{"formula": "LaScNi2Al2", "sg": "P-3m1", "xc": "HSE", "computed band gap [eV]": 0.00}
{"formula": "Nb₅Pd", "sg": "Cmmm", "case": "-1% (010) biaxial strain", "xc": "HSE", "computed band gap [eV]": 0.00}
{"formula": "CdPb₃S₃Se", "sg": "R3m", "case": "same cell size and shape as CdHg₃S₃Se", "xc": "HSE", "remark": "doubtful: a control may not isolate what it is meant to, or may not be quite as described", "computed band gap [eV]": 0.74}
{"formula": "Mg₆CuAg", "sg": "I4/mmm", "xc": "BLYP", "computed band gap [eV]": 0.00}
{"formula": "Si₂CGe", "sg": "Pmn2₁", "case": "uniaxially strained by +1.2% along [010]", "xc": "HSE", "computed band gap [eV]": 0.00}
{"formula": "CuAg₄In₃", "sg": "P6̄m2", "case": "same cell size and shape as AuAg₄In₃", "xc": "HSE", "computed band gap [eV]": 0.00}
{"formula": "CaRu2GeAs", "sg": "I4mm", "case": "+0.5% biaxial strain in the (100) plane", "xc": "HSE", "computed band gap [eV]": 0.00}
{"formula": "LiLaNI", "sg": "R3m", "case": "same cell size and shape as LiLaNBr", "xc": "GGA-PBEsol", "computed band gap [eV]": 2.03}